Calculated properties

Formula, Space group, System, Method, Remark, Result
Ba7Sr16Fe16SnN32, P1, -, r2SCAN meta-GGA, -, cell volume per atom 18.6 Å^3/atom
Sc4TaC4Br, R-3m, -, r2SCAN meta-GGA, -, bulk elastic modulus 144 GPa
Te4O9(0001) slab, R-3, -, r2SCAN+rVV10, -, surface energy 0.27 J/m^2
YHf2N2, R-3m, "neutral nitrogen vacancy defect, N-rich conditions", r2SCAN meta-GGA, -, energy of formation 4.50 eV
LaMoO5, P21/c, -, HSE06 hybrid DFT, -, calculated Eg (direct) 3.81 eV
Tm6ZnSb2, P-62m, -, r2SCAN meta-GGA, 4f moments left out, highest magnetic moment on any atom 0.38 μ_B; saturation magnetisation μ_0M_s 0.26 T; absolute value of the spin polarization at EF 33 %; min(E_non-FM) − EFM 9 meV per magnetic atom
Fe3CuAl4, P4/mmm, -, r2SCAN meta-GGA, -, enthalpy of formation -0.22 eV per atom
hexacelsian (barium aluminosilicate), P-3, -, r2SCAN meta-GGA, -, net spin moment 0.00 μ_B/atom
Ba2TaSbP2, Pnma, (102) surface, r2SCAN+rVV10, -, surface energy 0.69 J/m^2
LuWN3, C2/c, -, r2SCAN meta-GGA, -, mass density 8.91 g cm⁻³; ΔE vs. competing phases -76 meV atom⁻¹; cohesive energy 6.50 eV per atom
LuMoO3, Pnma, "neutral Lu vacancy, Lu-rich", r2SCAN meta-GGA, -, energy of formation 5.29 eV
MgCd2BeS4(100) slab, Pc, -, r2SCAN meta-GGA, -, surface energy 0.50 J/m^2
TiV47Ga15BC16(010) slab, Pm, -, r2SCAN meta-GGA, -, surface energy 2.49 J/m^2
Tl2VO4(AsO4), Amm2, -, r2SCAN+rVV10, -, modulus of elasticity in shear 29 GPa; Young's modulus 77 GPa
Co8Pt3, C2/m, -, r2SCAN meta-GGA, -, modulus of elasticity in shear 86 GPa; Young's modulus 227 GPa
PbSbTeSeI, Pnma, -, r2SCAN+rVV10, -, enthalpy of formation -0.42 eV per atom